Simulation summary

| formula | space group | system | theory | result |
|---|---|---|---|---|
| Sc2TiAuC | No. 123 | under an applied pressure of 4 GPa | DFT (LDA) | DOS within ~0.2 eV of EF 0.877 states/eV per atom |
| Mg3GaN | No. 221 | - | DFT-PBEsol | incompressibility 77 GPa |
| CaMgS2O8 | No. 164 | - | MACE-MPA-0 (machine-learned potential) | average volume per atom 12.9 A^3/atom |
| KSrPdAg | No. 38 | - | SevenNet-l3i5 (machine-learned potential) | average volume per atom 31.6 A^3/atom |
| Ga6AlN7 | No. 160 | - | r2SCAN+D4 | calculated Eg (direct) 2.386 eV |
| La2Al2SeS3 | No. 8 | - | DFT-HSE06 | average nearest-neighbor distance for selenium atoms 2.421 Å; average nearest-neighbor distance for sulfur atoms 2.376 Å |
| ZnAl4Si | No. 141 | - | DFT-r2SCAN | basal-plane ρe-ph at 300 K 13.47 μΩ·cm; phonon-limited electrical resistivity ρc at 300 K 15.29 μΩ·cm; electron-phonon mass enhancement parameter λ 0.652; electron mean free path λ (300 K) 7.882 nm |
| PtNi4 | No. 87 | - | DFT-HSE06 | average volume per atom 12.3 A^3/atom |